We ran r2SCAN, on the structure from r2SCANh, of the electrons alone, at long wavelengths on Ge2Si (P42/ncm, #138) and found that its r2SCAN refractive index is 3.629 and its r2SCAN birefringence is 0.134.